Calculated properties

crystal & space group & case & method & remark & result \\
\hline
paraelectric lithium tantalate & - & -2.25% uniaxial strain along [1-100] & GGA-PBEsol & without LO-TO splitting & highest optical phonon frequency at Γ 909 cm⁻¹ \\
SrNbSbS6 & P312 & +3% uniaxial strain along [0001], other dimensions held & LDA & doubtful & average DOS within approximately ±0.2 eV of the Fermi level 0.083 states/eV per atom \\